HfO$_{2}$ (hafnium oxide) in Pca2$_{1}$, complex formed by substitutional C on the O site and substitutional Zr on the Hf site, charge -1, spin 1/2, on the O site with 4 Hf at a mean 2.18 Å, about C1 symmetry, nucleus: O with 3 Hf at 2.14 to 2.22 Å and 1 Zr at 2.27 Å, 2.53 Å from the atom with the most spin; PBEsol on HSE06 geometries (remark: this charge is never the stable one; the electron may be partly the host's own); isotropic ¹⁷O hyperfine coupling a: -19.7 MHz; axial ¹⁷O hyperfine coupling b (A∥ = a + 2b): -9.76 MHz; quadrupole coupling eQVzz/h of ¹⁷O: 1.09 MHz; net spin on the atom (in its Voronoi cell): 0.066 electrons
alpha-alumina, complex formed by substitutional C on the Al site and substitutional Zr on the Al site, charge +1, spin 1/2, about C3 symmetry, nucleus: O with 4 Al at 1.84 to 2.00 Å, 3.86 Å from the atom with the most spin, mean of 3 alike; PBEsol on HSE06 geometries (remark: this charge is never the stable one); isotropic ¹⁷O hyperfine coupling a: -7.77 MHz; axial ¹⁷O hyperfine coupling b (A∥ = a + 2b): -0.88 MHz; quadrupole coupling eQVzz/h of ¹⁷O: 2.49 MHz; net spin on the atom (in its Voronoi cell): 0.006 electrons